{"compound": "NaMgAs", "space_group": "P4/nmm, tetragonal", "method": "HSE06@PBE", "calculated lowest direct band-gap energy E_dir [eV]": 1.745}
{"compound": "ordered RbMg0.5Zn0.5F3", "space_group": "P4/mmm, tetragonal", "system": "under biaxial strain of +0.75% in the (001) plane", "method": "PBEsol", "mean atomic volume [A^3/atom]": 13.7}
{"compound": "AgCu2Al", "space_group": "P3m1", "method": "PET-MAD-S 1.6 (machine-learned potential)", "bulk modulus B [GPa]": 120}
{"compound": "YScInN3", "space_group": "Imm2, orthorhombic", "method": "PBEsol", "mean atomic volume [A^3/atom]": 12.7}
{"compound": "In2NSb", "space_group": "P-4m2, tetragonal", "method": "PBEsol", "mean atomic volume [A^3/atom]": 23.7}
{"compound": "Na2VF6", "space_group": "P-31m", "method": "PET-OMat-S (machine-learned potential)", "isotropic shear modulus μ (Hill approximation) [GPa]": 22.42, "Young's modulus (Voigt–Reuss–Hill average) [GPa]": 57.09, "energy relative to the P-3m1 phase [meV atom⁻¹]": -59.12, "VRH Poisson's ratio": 0.274, "longitudinal sound speed in the polycrystalline material [km s⁻¹]": 4.978, "vt (polycrystal) [km s⁻¹]": 2.779}
{"compound": "ZrTaF6", "space_group": "Fm-3m, cubic", "method": "PET-OMat-S (machine-learned potential)", "remark": "without LO-TO splitting", "maximum zone-center phonon frequency (no LO-TO splitting) [1/cm]": 464}
{"compound": "LiNb2O5", "space_group": "Cmmm", "system": "+2.25% uniaxial strain along [010]", "method": "r2SCAN", "calculated Eg [eV]": 0.00}
{"compound": "MnCoPdNi", "space_group": "Pmmm, orthorhombic", "system": "biaxially strained by -3% in the (100) plane, cell otherwise fixed", "method": "PBE", "average nearest-neighbor distance [Å]": 2.549, "distance from manganese to the closest atom in its first coordination shell [Å]": 2.549, "largest Mn–ligand distance in the first coordination shell [Å]": 2.578}
{"compound": "Cu", "system": "uniaxial strain ε = -0.8% along [110]", "method": "GFN1-xTB (tight binding)", "strain energy Es [meV atom⁻¹]": 0.080, "σ (uniaxial, tension positive) [GPa]": -0.313}
{"compound": "Li2TaSbO6", "space_group": "R-3, rhombohedral", "method": "PBEsol", "crystal density [g/cm^3]": 6.535, "average nearest-neighbor distance [Å]": 1.963, "length of lattice vector a [Å]": 5.165, "cell length c [Å]": 13.62, "mean distance between the antimony site and the 6 closest atoms [Å]": 1.989}
{"compound": "CuZnO2", "space_group": "P3m1, trigonal", "method": "PBEsol", "density of states within about 0.4 eV of the Fermi energy [states/eV per atom]": 0.638, "spin polarization around the Fermi energy [%]": -5.22, "isotropic shear modulus μ (Hill approximation) [GPa]": 26.23, "Young's modulus (Voigt–Reuss–Hill average) [GPa]": 74.26, "stiffness matrix element C11 [GPa]": 184.9, "stiffness matrix element C12 [GPa]": 130.0}
{"compound": "Ni4Pt2Si3", "space_group": "Amm2, orthorhombic", "system": "uniaxial strain ε = +1% along [010]", "method": "PBE", "mean atomic volume [A^3/atom]": 12.8}
{"compound": "RuCoSi4", "space_group": "R-3m, rhombohedral", "method": "PBE", "density of states within about 0.2 eV of the Fermi energy [states/eV per atom]": 0.356}
{"compound": "ordered In0.5Ga0.5S", "system": "two-dimensional crystal", "method": "PBEsol", "remark": "doubtful", "conduction band minimum below the vacuum level [eV]": 4.15}
{"compound": "Mn2CoNi", "space_group": "Pmmm", "system": "+0.75% biaxial strain in the (100) plane", "method": "PBE", "remark": "doubtful", "spin polarization around the Fermi energy [%]": -18.22}
{"compound": "LiBaScTeO6", "space_group": "F-43m, cubic", "method": "r2SCAN", "remark": "doubtful", "formation energy from the elements [eV/atom]": -2.10}
{"compound": "HfSeTe", "system": "two-dimensional crystal", "method": "r2SCAN", "density of states within about 0.2 eV of the Fermi energy [states/eV per atom]": 0.147}
{"compound": "HfSe2", "system": "two-dimensional crystal", "method": "LDA", "ionisation energy [eV]": 5.57}
{"compound": "B1 SiC", "method": "PET-OMAD-S (machine-learned potential)", "total energy with respect to the P63mc structure (form 1) [meV atom⁻¹]": 657.8}
{"compound": "LaAlTa2Se8", "space_group": "C2", "method": "PBE", "remark": "doubtful: the gap is so narrow that the bands may be inverted", "average electron effective mass [m_e]": 0.89}
{"compound": "MgSnSb2", "space_group": "Ima2", "method": "MACE-MPA-0 (machine-learned potential)", "formation energy from the elements [eV/atom]": -0.05}
{"compound": "BiGe2SbTe5", "space_group": "P3m1", "method": "rev-vdW-DF2", "average electron effective mass [m_e]": 0.10}
{"compound": "PdRuCo8", "space_group": "P2/m, monoclinic", "system": "under biaxial strain of -3% in the (010) plane", "method": "PBEsol", "density of states within about 0.2 eV of the Fermi energy [states/eV per atom]": 1.287, "spin polarization around the Fermi energy [%]": -30.58, "largest single-site spin moment (m_max) [μB]": 1.703, "mean in-plane normal stress in the tension-positive convention [GPa]": -13.88}